First-principles data

hexagonal LiPd(0001)/orthorhombic YAlO3(001)
functional: r²SCAN+rVV10
remark: this method failed a lab check: work of separation
work of separation: 1.60 J/m²

Fm-3m Rb2PtCl6(110) on F-43m GaP(110)
functional: r²SCAN+rVV10
work of separation: 0.42 J/m²
shortest distance across: 2.08 Å
interface dipole: 1.10 eV

Fm-3m TbAs(100) on Pm-3m FeRh(100)
functional: r²SCAN+rVV10
work of separation: 3.13 J/m²
shortest distance across: 2.73 Å
contact potential: -0.31 eV

orthorhombic BaSiN2(010)/cubic LaAlO3(110)
functional: r²SCAN+rVV10
work of separation: 0.52 J/m²
shortest distance across: 2.79 Å
interface dipole: -1.16 eV

hexagonal Ti2AlN(0001)/tetragonal ZrO2(001)
functional: r²SCAN+rVV10
remark: this method failed a lab check: work of separation
work of separation: 3.34 J/m²

trigonal Ta2C(01-11)/cubic InAs(110)
functional: r²SCAN+rVV10
remark: this method failed a lab check: work of separation
work of separation: 1.90 J/m²

I-4 ZnGa2S4(100) on P4/nmm WO3(001)
functional: r²SCAN+rVV10
work of separation: 0.14 J/m²
shortest distance across: 1.60 Å
interface dipole: -1.44 eV

NiAl(110)/NbN(001) interface
functional: r²SCAN+rVV10
work of separation: 2.07 J/m²
work of adhesion (at most twice the metal's surface energy): 2.07 J/m²
contact angle: 88 degrees
spacing: 2.09 Å

Cmcm YGe3(010) on F-43m AlSb(100)
functional: r²SCAN+rVV10
remark: this method failed a lab check: work of separation
work of separation: 1.68 J/m²

hexagonal Cr2AlC(10-10)/monoclinic Ta2Te3(20-1)
functional: r²SCAN+rVV10
work of separation: 0.55 J/m²
shortest distance across: 2.57 Å
contact potential: -0.39 eV

F-43m BAs(111)B on Fm-3m K2PtCl6(111)
functional: r²SCAN+rVV10
work of separation: 0.66 J/m²
shortest distance across: 1.81 Å
interface dipole: 0.09 eV

orthorhombic Cu3Ge(100)/cubic K2Se(111)
functional: r²SCAN+rVV10
remark: this method failed a lab check: work of separation
work of separation: 0.37 J/m²

hexagonal Hf5Si3(0001)/cubic AgBr(111)
functional: r²SCAN+rVV10
remark: this method failed a lab check: work of separation
work of separation: 2.60 J/m²

rhombohedral GeTe(11-20)/trigonal Te(10-10)
functional: r²SCAN+rVV10
work of separation: 0.45 J/m²
shortest distance across: 3.02 Å
interface dipole: 0.48 eV

I-42d AgAlS2(101) on I-42d CuAlSe2(101)
functional: r²SCAN+rVV10
work of separation: 1.32 J/m²
shortest distance across: 2.28 Å
interface dipole: 0.19 eV

rhombohedral Bi(01-12)/trigonal SrGeTeO6(11-22)
functional: r²SCAN+rVV10
remark: this method failed a lab check: work of separation
work of separation: 0.64 J/m²

orthorhombic AlGaN2(010) [wurtzite (10-10)]/monoclinic As2Te3(100)
functional: r²SCAN+rVV10
work of separation: 0.35 J/m²
shortest distance across: 2.70 Å
interface dipole: 0.51 eV

Fm-3m ZrO2(111) on P63mc AlN(0001)A
functional: r²SCAN+rVV10
work of separation: 3.11 J/m²
shortest distance across: 1.71 Å
interface dipole: -1.20 eV

hexagonal WN(0001)/tetragonal PdHg(110)
functional: r²SCAN+rVV10
work of separation: 3.40 J/m²
shortest distance across: 2.59 Å
contact potential: 0.73 eV

TiO2(110) (P42/mnm)/tetragonal HfSiO4(100)
functional: r²SCAN+rVV10
work of separation: 0.77 J/m²
shortest distance across: 2.08 Å
interface dipole: 0.48 eV

cubic ScAl3(111)/cubic Pt(111)
functional: r²SCAN+rVV10
work of separation: 4.71 J/m²
shortest distance across: 2.36 Å
contact potential: -1.48 eV

Pmmn CuTe(001) on Pnma GeSe(100)
functional: r²SCAN+rVV10
remark: this method failed a lab check: work of separation
work of separation: 0.35 J/m²

hexagonal Ru(10-11)/tetragonal Hf3Si2(100)
functional: r²SCAN+rVV10
work of separation: 4.66 J/m²
shortest distance across: 2.38 Å
contact potential: 1.63 eV

tetragonal MgGeAs2(110)/tetragonal AlGaAs2(112) [zincblende (110)], coincidence cell 2
functional: r²SCAN+rVV10
work of separation: 1.64 J/m²
shortest distance across: 2.41 Å
interface dipole: -0.25 eV